{"compound": "AlBP2", "space_group": "R3m, no. 160", "method": "DFT-LDA", "theoretical smallest direct gap [eV]": 1.555}
{"compound": "ordered In0.5Ga0.5S0.5Se0.5", "space_group": "R3m, no. 160", "method": "optB88-vdW", "volume [Å³ per atom]": 26.4}
{"compound": "ordered PbZr0.5Ti0.5O3", "space_group": "I4mm, no. 107", "method": "DFT (PBE)", "remark": "doubtful: it includes the strain energy of another functional's geometry", "energy of formation [eV per atom]": -2.37}
{"compound": "CuFeCoAu", "space_group": "Pmm2", "system": "+0.8% biaxial strain in the (001) plane", "method": "DFT (PBE)", "longest distance from Au to its first shell of neighbours [Å]": 3.050, "strain normal to the (001) plane [%]": -1.440}